{"formula": "SiBr2(CH3)2* dissociation into SiBr2CH3* and CH3* on W(110)", "xc": "optB88-vdW//rev-vdW-DF2", "remark": "not checked against measurements", "reaction energy with each species adsorbed separately [eV]": -1.44}
{"formula": "ligand-exchange pathway from SiH2I2 + AlI3 to SiHI3 + AlHI2 in the gas phase", "xc": "r²SCAN-D4//ωB97X-D3(BJ)", "remark": "not checked against measurements; the saddle lies below the separated products", "enthalpy of activation at 298 K (singlet pathway, from separated reactants) [kJ/mol]": 63.7}